Calculated properties

Ag3Cu2 (1 0 1) surface in P4/nmm, 11.2 Å thick by DFT (PBEsol) -> workfunction 4.41 eV
Ta3Ge2 in P4/mbm, neutral C_i, 30 atoms/cell by DFT (r2SCAN) -> near-Fermi-level density of states (DOS, window half-width ≈ 0.4 eV) 0.498 states/eV per atom
Yb2Au2Pb in P4/mbm, As substituting for Pb, 1 in 6 by HISS -> near-Fermi-level density of states (DOS, window half-width ≈ 0.4 eV) 0.318 states/eV per atom
Mg4RhNi (1 0 0) surface in I422, 9.3 Å thick by r2SCAN+rVV10 -> surface formation energy 1.60 J/m^2
K4Ag2SbBi in Amm2, neutral v_Ag, 32-atom cell, chemical potentials of the pure elements by r2SCAN+D3(BJ) (remark: doubtful) -> formation energy 0.92 eV
YNi2Al2 in I4/mmm by DFT (PBEsol) -> near-Fermi-level density of states (DOS, window half-width ≈ 0.4 eV) 0.728 states/eV per atom
Ga5AlP6 in Pmm2, neutral Al_P (site 2 of 4), 24 atoms/cell by DFT (r2SCAN) -> average outward relaxation of the first-neighbor shell around the defect 0.105 Å, largest displacement magnitude among host-lattice atoms 0.116 Å
ZrSnSe4 in Pmn21, Ta substituting for Zr, 1 in 4 by rVV10 -> near-Fermi-level density of states (DOS, window half-width ≈ 0.4 eV) 0.312 states/eV per atom
Pb6SSe3Te2 in C2/m, neutral Se_Pb (site 2 of 2), 36 atoms/cell by hybrid DFT (HSE06) -> calculated maximum bandgap in the neighbourhood of the Fermi energy 0.992 eV, calculated energy separation between the highest filled and lowest empty states 0.992 eV
WSe6ICl6 in P-1, neutral v_Se (site 3 of 3), 28 atoms/cell by r2SCAN+D3(BJ) -> near-Fermi-level density of states (DOS, window half-width ≈ 0.4 eV) 0.576 states/eV per atom
ZrReS4 in C2/m, ultrathin sheet, 3 ML by DFT (LDA) -> near-Fermi-level density of states (DOS, window half-width ≈ 0.2 eV) 0.412 states/eV per atom
Cd4ZnS4Te in I-4m2 by PET-OMat-S (machine-learned potential) -> lowest Γ-point phonon frequency excluding acoustic modes (imaginary reported as negative) 32.20 cm-1